Computed values

2H-WS2 (P63/mmc), N on S's site next to Ta on W's site, 2H polytype, at the measured lattice, charge 0, Cs symmetry, local vibrational mode: the 3rd highest of 4
functional: DFT (r2SCAN)
share of the mode's kinetic energy (on the defect's N): 0.96
angle of the motion from the c axis (for the defect's N): 89 degrees

zinc-blende InP (F-43m), Mg on In's site next to Si on In's site, charge 0, Cs symmetry, local vibrational mode: the 6th highest of 12 found about its light atoms
functional: DFT (r2SCAN)
remark: further local modes may be missing; may lie within the host's longitudinal optical band
share of the mode's kinetic energy (on the defect's Mg): 0.16
share of the mode's kinetic energy (on a P 2.28 Å from the defect's Si): 0.12
share of the mode's kinetic energy (on a nearby P, the higher in share of 2 such): 0.11
share of the mode's kinetic energy (on a nearby P, the lower in share of 2 such): 0.10
share of the mode's kinetic energy (on a P 2.31 Å from the defect's Si): 0.09
share of the mode's kinetic energy (on a P 2.54 Å from the defect's Mg): 0.06

HfZrO4 (Pc), Si on Hf's site next to interstitial O, polar orthorhombic phase, Hf and Zr in alternate (001) planes, charge -2, at a 3-fold site of O, C1 symmetry, local vibrational mode: the highest of 3 found about its light atoms, mainly a stretch of Si-O
functional: DFT (r2SCAN)
share of the mode's kinetic energy (on the defect's O): 0.56
share of the mode's kinetic energy (on the defect's Si): 0.24
share of the mode's kinetic energy (on an O 2.46 Å from the defect's O): 0.04
share of the mode's kinetic energy (on an O 2.44 Å from the defect's O): 0.04
share of the mode's kinetic energy (on an O 1.67 Å from the defect's Si): 0.03

rhombohedral lanthanum aluminate, H_{i}–H_{i}, charge +2, Ci symmetry, local vibrational mode: the 3rd highest of 5, shared by the defect's H and H
functional: DFT (r2SCAN)
share of the mode's kinetic energy (on one of the defect's two H): 0.50
share of the mode's kinetic energy (on the other of the defect's two H): 0.48
angle of the motion from the c axis (for one of the defect's two H): 57 degrees

2H-tungsten diselenide (P63/mmc), N_{Se}–N_{Se}, 2H polytype, at the measured lattice, charge 0, Cs symmetry, local vibrational mode: the 8th highest of 8, mostly of atoms other than the defect's N and N, in a phonon gap
functional: DFT (r2SCAN)
share of the mode's kinetic energy (on a nearby Se, the 2nd highest in share of 3 such): 0.03
share of the mode's kinetic energy (on a nearby Se, the 3rd highest in share of 3 such): 0.03

ZnTe (F-43m), Cl on Te's site next to P on Te's site, charge 0, Cs symmetry, local vibrational mode: the 8th highest of 9, mostly of atoms other than the defect's P and Cl, in a phonon gap
functional: DFT (r2SCAN)
share of the mode's kinetic energy (on a Zn 2.33 Å from the defect's P, the higher in share of 2 such): 0.14
share of the mode's kinetic energy (on a Zn 2.56 Å from the defect's Cl): 0.10
share of the mode's kinetic energy (on a Zn 2.33 Å from the defect's P, the lower in share of 2 such): 0.06
share of the mode's kinetic energy (on a nearby Te, the highest in share of 3 such): 0.06
share of the mode's kinetic energy (on a Zn 2.34 Å from the defect's P): 0.06
share of the mode's kinetic energy (on a Zn 2.62 Å from the defect's Cl): 0.04

beta-gallium oxide (C2/m), C_{O}–Si_{Ga}, charge -1, at a 4-fold site of O and a 4-fold site of Ga, Cs symmetry, local vibrational mode: the 2nd highest of 2
functional: DFT (r2SCAN)
remark: may lie within the host's longitudinal optical band
share of the mode's kinetic energy (on an O 1.69 Å from the defect's Si, the higher in share of 2 such): 0.35
share of the mode's kinetic energy (on the defect's Si): 0.12
share of the mode's kinetic energy (on a nearby O): 0.07
share of the mode's kinetic energy (on an O 1.69 Å from the defect's Si, the lower in share of 2 such): 0.05
share of the mode's kinetic energy (on the defect's C): 0.03

2H-MoS2 (P63/mmc), C on S's site next to F on S's site, 2H polytype, at the measured lattice, charge 0, C3v symmetry, local vibrational mode: the highest of 2
functional: DFT (r2SCAN)
share of the mode's kinetic energy (on the defect's C): 0.85
share of the mode's kinetic energy (on the defect's F): 0.10
share of the mode's kinetic energy (on a Mo 2.00 Å from the defect's C): 0.02
angle of the motion from the c axis (for the defect's C): 2 degrees

wurtzite AlN (P63mc), B on Al's site next to Zr on Al's site, charge +1, C1 symmetry, local vibrational mode: the highest of 3 found about its light atoms, in a phonon gap
functional: DFT (r2SCAN)
remark: the structure may be metastable in r2SCAN; the defect has a further local mode, which wasn't calculated
share of the mode's kinetic energy (on the defect's B): 0.17
share of the mode's kinetic energy (on an N 1.64 Å from the defect's B): 0.16
share of the mode's kinetic energy (on an N 1.67 Å from the defect's B): 0.10
share of the mode's kinetic energy (on an N 1.71 Å from the defect's B): 0.09

wurtzite zinc oxide, Si_{Zn}–V_{Zn}, charge 0, C1 symmetry, local vibrational mode: the 4th highest of 5 found about its light atoms, mostly of atoms other than the defect's Si
functional: DFT (r2SCAN)
remark: further local modes may be missing
share of the mode's kinetic energy (on an O 1.67 Å from the defect's Si, the highest in share of 3 such): 0.34
share of the mode's kinetic energy (on an O 1.67 Å from the defect's Si, the 2nd highest in share of 3 such): 0.28
share of the mode's kinetic energy (on an O 1.67 Å from the defect's Si, the 3rd highest in share of 3 such): 0.23
share of the mode's kinetic energy (on an O 1.62 Å from the defect's Si): 0.10
share of the mode's kinetic energy (on the defect's Si): 0.05

wurtzite GaN (P63mc), B on Ga's site next to interstitial N, charge +3, Cs symmetry, local vibrational mode: the 13th highest of 13, in a phonon gap
functional: DFT (r2SCAN)
share of the mode's kinetic energy (on an N 1.32 Å from the defect's N, the higher in share of 2 such): 0.18
share of the mode's kinetic energy (on an N 1.32 Å from the defect's N, the lower in share of 2 such): 0.16
share of the mode's kinetic energy (on an N 1.46 Å from the defect's B): 0.11
share of the mode's kinetic energy (on an N 1.45 Å from the defect's B): 0.09
share of the mode's kinetic energy (on the defect's B): 0.08

corundum (alumina), N_{O}–Si_{Al}, charge -2, C1 symmetry, local vibrational mode: the only one, shared by the defect's N and Si
functional: DFT (r2SCAN)
share of the mode's kinetic energy (on the defect's N): 0.66
share of the mode's kinetic energy (on the defect's Si): 0.22
angle of the motion from the c axis (for the defect's N): 67 degrees

alpha-germanium, C_{Ge}–N_{Ge}, at the measured lattice, charge -1, C3v symmetry, local vibrational mode: the 3rd highest of 3, shared by the defect's N and C
functional: DFT (r2SCAN)
remark: the cell may be too small
share of the mode's kinetic energy (on the defect's C): 0.40
share of the mode's kinetic energy (on a Ge 1.95 Å from the defect's C, the highest in share of 3 such): 0.12
share of the mode's kinetic energy (on a Ge 1.95 Å from the defect's C, the 2nd highest in share of 3 such): 0.12
share of the mode's kinetic energy (on a Ge 1.95 Å from the defect's C, the 3rd highest in share of 3 such): 0.12
share of the mode's kinetic energy (on the defect's N): 0.10
share of the mode's kinetic energy (on a Ge 1.95 Å from the defect's N, the highest in share of 3 such): 0.02

HfO2 (Pca21), vacancy of O next to interstitial H, charge -3, at a 3-fold site of O, C1 symmetry, local vibrational mode: the 2nd highest of 3
functional: DFT (r2SCAN)
remark: the structure may be metastable in r2SCAN
share of the mode's kinetic energy (on the defect's H): 0.96

MgO (Fm-3m), B on Mg's site next to Sc on Mg's site, charge 0, C1 symmetry, local vibrational mode: the highest of 2
functional: DFT (r2SCAN)
share of the mode's kinetic energy (on the defect's B): 0.61
share of the mode's kinetic energy (on an O 1.47 Å from the defect's B): 0.27
share of the mode's kinetic energy (on an O 1.50 Å from the defect's B): 0.06
angle of the motion from a ⟨110⟩ direction (for the defect's B): 18 degrees

4H-silicon carbide (P63mc), Cl_{C}–P_{Si}, 4H polytype, charge 0, Cs symmetry, local vibrational mode: the 3rd highest of 3, mostly of atoms other than the defect's P, in a phonon gap
functional: DFT (r2SCAN)
share of the mode's kinetic energy (on a C 1.81 Å from the defect's P, the higher in share of 2 such): 0.24
share of the mode's kinetic energy (on a C 1.81 Å from the defect's P, the lower in share of 2 such): 0.23
share of the mode's kinetic energy (on a nearby C, the higher in share of 2 such): 0.10
share of the mode's kinetic energy (on a nearby C, the lower in share of 2 such): 0.07
share of the mode's kinetic energy (on a Si 2.46 Å from the defect's P): 0.05
share of the mode's kinetic energy (on a Si 2.48 Å from the defect's P): 0.04